[r2SCAN+rVV10] clean (0001) surface of ruthenium, tetrakis(dimethylamido)hafnium adsorbed on a full inhibitor layer of HCOOH (bound by HCOOH → CHO2* + ½ H2; 7.6 per nm²), surface cell area 1.57 nm²: nearest-neighbor distance from the molecule's Hf to inhibitor H = 2.96 Å, Hf height of the precursor above the pristine layer's top heavy atom = 3.8 Å, net QTAIM (Bader) charge of the adsorbed species = 0.05 e
[r2SCAN+rVV10] clean (110) surface of molybdenum, HfCl4 adsorbed on a full inhibitor layer of bis(dimethylamino)dimethylsilane (bound by SiMe2(NMe2)2 → SiC6H17N2* + ½ H2; 2.0 per nm²), surface cell area 1.54 nm² (remark: it binds more strongly between the inhibitors): nearest-neighbor distance from the molecule's Hf to inhibitor H = 2.97 Å, Hf height of the precursor above the pristine layer's top heavy atom = 1.6 Å, net QTAIM (Bader) charge of the adsorbed species = -0.16 e